Simulation summary

Task: estimate the DFT-r2SCAN result for interstitial H near the interface of SiO2 on relaxed Si0.25Ge0.75(001) (8.6 Å deep in Si0.25Ge0.75 (interface 1), coordination 1 Ge + 1 Si in charge state +1, 1 Si in charge state -1) (remark: one site in one model; the same calculation in HSE06 missed its lab check).
Answer: transition level above valence band of Si0.25Ge0.75 (+1/-1) 0.17 eV